Calculations on RhIn3 (Cmcm) with HSE yield a computed band gap of 0.0 eV.
Calculations on Ni₄Ru₃Al (Pmmm) (+0.75% equibiaxial strain in (001)) with r²SCAN yield a computed band gap of 0.0 eV.